DFT results

## SrGdAgSe2S (Cmcm)
r²SCAN+rVV10 results
electric field gradient Vzz at S: -4.22 ×10²¹ V/m²
S-site field-gradient asymmetry parameter: 0.72
magnitude of e²qQ/h at the S site: 7.09 MHz
highest nuclear quadrupole resonance frequency of sulfur: 3.84 MHz